Computed values

LiRuGa2 (Fm-3m, cubic) / SevenNet-l3i5 (machine-learned potential) / ΔE_f -0.36 eV atom⁻¹
NiAuSn6Bi2 (C2) / r²SCAN+rVV10 / ΔE_f 0.01 eV atom⁻¹
Na4Br3Cl (Pm-3m, cubic) / GGA-PBEsol / ΔE_f -1.71 eV atom⁻¹
HfWO5 (Pmma, orthorhombic) / GGA-PBEsol / ΔE_f -2.72 eV atom⁻¹
Al2AsSb (P3m1) / PBE+D3(BJ) / ΔE_f -0.22 eV atom⁻¹
In5PAsSb3 (R3m, rhombohedral) / PET-MAD-S 1.6 (machine-learned potential) / ΔE_f -0.25 eV atom⁻¹
CsCl-type NiSi / GGA-PBE / ΔE_f -0.26 eV atom⁻¹ [experiment: NiSi (Pnma): formation enthalpy -20.6 kcal/mol, or -0.447 eV/atom (298 K)]
NbMoSSe3 (P3m1, trigonal) / r²SCAN (remark: doubtful: it includes the strain energy of another functional's geometry) / ΔE_f -0.88 eV atom⁻¹